Simulation summary

Q: What does DFT-LDA give for the (110) surface of NbNiSn (F-43m) (6.3 Å film)?
A: The surface energy is 1.9 J/m2.

Q: What does HSE give for the (100) surface of ZrTi3N4 (I4/mmm) (4.3 Å film)?
A: The work function is 2.1 eV.